Computed values

crystal	symmetry	case	method	remark	result
hydroxylated alpha-Al₂O₃ (0001) carrying 15.3 × 10¹⁴ bridging OH/cm²	-	band of the symmetric C-H stretch of CH3 bonded to Si (3 modes per cell) at the reacting site after the step O-H* + SiMe3Cl → O-SiMe3* + HCl, A_cell = 1.4 nm²	DFT (PBEsol)	such values missed their lab check in r2SCAN+rVV10; the product may have lower forms	harmonic vibrational frequency (intensity-weighted average) 2938 cm-1
H-passivated Si(100)-2×1 (one H on every dimer atom) after an uptake of 1.7 HCl/nm²	-	recoil ejection of SiH2 from the surface, outward momentum normal to the surface imparted to the entire SiH₂ moiety, attached via 2 Si–Si bonds with its Si lying 1.82 Å beneath the topmost atom, 1.18 nm² simulation cell, 0 K	RPBE on r2SCAN geometries	the same calculation in r2SCAN missed its lab check on differences between elements' cohesive energies	unrelaxed removal energy of neutral SiH₂ (all atoms fixed) 4.39 eV
free-standing (100) slab of tetragonal (P42/nmc) Hf₀.₅Zr₀.₅O₂ with 8 cation layers	-	alternating Hf/Zr planes, 2 F substituting for each of 1 O per 37 Å² per side, indexed to a 3.6 × 3.6 × 5.2 Å cell	r2SCAN+rVV10	not checked against measurements; it may have no barrier to the lower form; only metastable	expansion (+) or contraction (−) of the 1–2 cation layer spacing relative to bulk (numbering starts at the outermost layer, both faces averaged) -17.4 %; expansion (+) or contraction (−) of the 2–3 cation layer spacing relative to bulk (numbering starts at the outermost layer, both faces averaged) 12.6 %; expansion (+) or contraction (−) of the 3–4 cation layer spacing relative to bulk (numbering starts at the outermost layer, both faces averaged) -6.8 %; expansion (+) or contraction (−) of the 4–5 cation layer spacing relative to bulk (numbering starts at the outermost layer, both faces averaged) 6.2 %
second intermediate in the aqueous cleavage of the Si-Ge bond of Si(OSiH3)3-GeH3 (a cluster model of SiGe under its native oxide) by F⁻	-	3 further explicit waters, etchant at 1 mol/L, associative path; at this point: with the bond broken and a new group on the center	B3LYP-D4/C-PCM	-	Si-Ge bond distance (bond to the leaving group) 4.129 Å; length of the new Si-F bond 1.608 Å; angle subtended at the central atom by the added group and the leaving group 168 °
planar-constrained hexagonal h-AlN with 33.3% of the cations replaced by Zn and 16.7% by Ta	-	unstressed, disorder represented by a single Al₂₄Zn₁₆Ta₈N₄₈ quasirandom cell	r2SCAN+rVV10	-	unit-cell volume per cation site 21.74 Å³; c/a 1.300
gas-phase reaction SiMe3(NiPr2) → SiMe3(NHiPr) + propene	-	-	r2SCAN-D4//PBE0-D3(BJ)	not checked against measurements	enthalpy change of the reaction at 298 K 52.2 kJ mol⁻¹
aluminum-doped monoclinic HfO₂, S.G. P21/c, 6.25% cation-site doping, O-site vacancies 1.56% compensating and 1.56% uncompensated	-	unstressed, disorder represented by a single Hf₃₀Al₂O₆₂ quasirandom cell	DFT (LDA)	not checked against measurements	relative energy with respect to the ferroelectric Pca2_1 phase -25.5 meV per formula unit
F atom transfer from adsorbed SiF₃ to the Si-terminated Mo₃Si(110) surface, leaving SiF₂*	-	-	optB88-vdW//rev-vdW-DF2	not checked against measurements	reaction energy at infinite separation of the adsorbed species 0.40 eV
4H-SiC	P63mc	vacancy of Si next to interstitial F, 4H polytype, charge -1, spin 1, on the hexagonal site of Si, about Cs symmetry, nucleus: C with 3 Si at 1.81 to 1.83 Å, with the most spin, mean of 3 alike	hybrid DFT (HSE06)	-	smallest-magnitude principal value of the ¹³C hyperfine tensor 31.1 MHz; ¹³C hyperfine tensor eigenvalue with the second-largest absolute value 31.5 MHz; largest-magnitude principal component of the carbon-13 HFC tensor 104 MHz; core spin-polarisation contribution to the ¹³C Fermi contact term -27.7 MHz
non-crystalline In–Ga–Zn oxide with [In]:[Ga]:[Zn] = 4:2:3	-	O atom (neighbours Ga at 1.93 Å (which has 3 O), In at 2.07 Å (4 O), In at 2.09 Å (5 O), Zn at 2.21 Å (5 O); 2.95 Å from the defect) at an O vacancy holding one H (charge +1; as H on metal; the missing O was bonded to 1 In, 1 Ga and 1 Zn; nearest metals Ga at 1.9 Å, Zn at 2.3 Å, In at 2.6 Å, Zn at 3.0 Å and In at 3.5 Å)	HSE06 ΔSCF on r2SCAN geometries	not checked against measurements; a learned potential made the glass; without the cell's charged background, about 0.2 eV higher per unit of positive charge	O 1s BE shift vs. mean O BE of the defect-free film 0.51 eV
H interstitial defect in amorphous Ga₂O₃	-	n = 32 electron-trap sites, E_F = E_CBM	HISS	a learned potential made the glass	percentage of sites with q = -1 as the lowest-energy charge state 97 %; percentage of sites with q = +1 as the lowest-energy charge state 3 %
low-density amorphous InGaZnO₄ (4.75 g/cm³)	-	O atom (bonded to 2 In and 1 Zn at 1.90 to 2.09 Å), defect-free quenched configuration #7	LAK on r2SCAN geometries	such values missed their lab check; a learned potential made the glass	¹⁷O C_Q 4.51 MHz